First-principles data

We ran PET-OMAD-S (machine-learned potential) on monoclinic Zr₃TiNb₂N₆ (Pm, no. 6) (ε_[100] = +3%, uniaxial) and found that its energy relative to the unstrained structure is 7.895 meV per atom and its applied uniaxial stress (σ > 0 for tension) is 7.481 GPa.
We ran GFN1-xTB (tight binding) on trigonal InAl₂P₂As (P3m1, no. 156) ([11̄00]–[112̄0] shear strain: +1.12%) and found that its energy relative to the unstrained structure is 0.232 meV per atom and its σ_shear is 0.310 GPa.
When pyrite-type stannic oxide ((111) in-plane biaxial strain of -2%) is calculated with rigid-ion Morse (force field), the energy relative to the unstrained structure is 12.75 meV per atom and the average in-plane normal stress (+ tensile, − compressive) is -9.547 GPa.
We ran DFT (PBE) on orthorhombic NaCaAsO₄ (Pnma, no. 62) ((001) plane strained biaxially by +4.5%, remaining dimensions unchanged) (remark: doubtful) and found that its energy relative to the unstrained structure is 23.99 meV per atom.
We ran DFT (PBE) on rock-salt AgCl (Fm-3m) (-0.8% uniaxial strain along [001]) and found that its energy relative to the unstrained structure is 0.108 meV per atom and its applied uniaxial stress (σ > 0 for tension) is -0.184 GPa.
We ran rigid-ion Morse (force field) on rhombohedral iron(III) oxide (R3̄c, no. 167) ((0001) in-plane biaxial strain of -3%) and found that its energy relative to the unstrained structure is 22.69 meV per atom and its average in-plane normal stress (+ tensile, − compressive) is -13.16 GPa.
When ZnSiN2 (R3m) (+3% biaxial strain in the (10-10) plane, other dimensions held) is calculated with r²SCAN+rVV10, the energy relative to the unstrained structure is 24.88 meV per atom and the average in-plane normal stress (+ tensile, − compressive) is 11.77 GPa.
We ran DFT (PBE) on SiO2 (C2) (+1% biaxial strain in the (001) plane) and found that its energy relative to the unstrained structure is 1.106 meV per atom and its average in-plane normal stress (+ tensile, − compressive) is 1.199 GPa.